In₃SbTe₂ in Immm; r2SCAN+rVV10; ratio of the second-greatest to the greatest of the three principal plasma energies 0.93; share of sunlight that a flat surface absorbs 41 %; transmittance of daylight through a film 200 nm thick 0.00 %; plasmonic quality −ε1/ε2 at 555 nm 0.00; reflectance at 555 nm 57 %; contrast of the reflectance between polarisations at 555 nm 1 points
CoTiZr in Imma; r2SCAN; ratio of the second-greatest to the greatest of the three principal plasma energies 0.93; share of sunlight that a flat surface absorbs 40 %; transmittance of daylight through a film 10 nm thick 17 %; plasmonic quality −ε1/ε2 at 633 nm 0.00; reflectance at 633 nm 59 %; contrast of the reflectance between polarisations at 633 nm 6 points
Ba3Ge2N2 in P21/m; r2SCAN; ratio of the second-greatest to the greatest of the three principal plasma energies 0.19; share of sunlight that a flat surface absorbs 69 %; transmittance of daylight through a film 10 nm thick 47 %; plasmonic quality −ε1/ε2 at 633 nm 0.00; reflectance at 633 nm 33 %; contrast of the reflectance between polarisations at 633 nm 13 points
SnNi₂Tm₆ in Immm; r2SCAN; ratio of the second-greatest to the greatest of the three principal plasma energies 0.97; share of sunlight that a flat surface absorbs 44 %; transmittance of daylight through a film 10 nm thick 27 %; plasmonic quality −ε1/ε2 at 633 nm 0.11; reflectance at 633 nm 55 %; contrast of the reflectance between polarisations at 633 nm 14 points